Computed values

Calculations on Ca2LaAlO5 (space group P4mm) with PBEsol, fully quasi-harmonic yield a direction-averaged CLTE (PBEsol, full QHA, T = 300 K) of 15.5 10⁻⁶/K.

With DFT-PBEsol, we obtain for La3Th5P8 (space group C2/m) a direction-averaged CLTE (PBEsol, full QHA, T = 300 K) of 6.9 10⁻⁶/K and a proportion of the expansion from γ > 0 modes offset by γ < 0 modes at 300 K in PBEsol of 1 %.

Calculations on Ba7K (space group Im-3m, No. 229) with DFT-PBEsol yield a direction-averaged CLTE (PBEsol, full QHA, T = 300 K) of 22.5 10⁻⁶/K and a proportion of the expansion from γ > 0 modes offset by γ < 0 modes at 300 K in PBEsol of 0.0 %.

With DFT-PBEsol, we obtain for copper(II) selenide (space group F-43m, No. 216) a direction-averaged CLTE (PBEsol, full QHA, T = 300 K) of 5.0 10⁻⁶/K and a proportion of the expansion from γ > 0 modes offset by γ < 0 modes at 300 K in PBEsol of 56 %.

With PBEsol, fully quasi-harmonic, we obtain for tetraberyllium boride (space group P4/nmm, No. 129) a direction-averaged CLTE (PBEsol, full QHA, T = 300 K) of 10.0 10⁻⁶/K.

With PBEsol, fully quasi-harmonic, we obtain for NbSiSb (space group P4/nmm) a direction-averaged CLTE (PBEsol, full QHA, T = 300 K) of 8.1 10⁻⁶/K.

Calculations on AlSiCN (space group P3m1) with DFT-PBEsol yield a direction-averaged CLTE (PBEsol, full QHA, T = 300 K) of 2.9 10⁻⁶/K and a proportion of the expansion from γ > 0 modes offset by γ < 0 modes at 300 K in PBEsol of 0.0 %.

With DFT-PBEsol, we obtain for La3Tl4Ge (space group I4/mcm) a direction-averaged CLTE (PBEsol, full QHA, T = 300 K) of 17.0 10⁻⁶/K, a proportion of the expansion from γ > 0 modes offset by γ < 0 modes at 300 K in PBEsol of 0.0 % and a mismatch between the PBEsol mean linear thermal expansion coefficient at 300 K and 21 × 10⁻⁶ K⁻¹ of 5.6 10⁻⁶/K.